Simulation summary

| formula | symmetry | system | functional | remark | highest optical phonon frequency at Γ [1/cm] |
|---|---|---|---|---|---|
| monoclinic GaAl2As2Sb | Pm, monoclinic | - | HSE | without LO-TO splitting | 367 |
| tetragonal LuBi2O4Cl | P4/mmm, tetragonal | - | GGA-PBEsol | without LO-TO splitting | 543 |
| orthorhombic W3Ru | Immm, orthorhombic | at the lattice parameters of V3Ru | GGA-PBEsol | without LO-TO splitting | 301 |
| hexagonal RbCuTe | P-6m2, hexagonal | - | r²SCAN | without LO-TO splitting | 175 |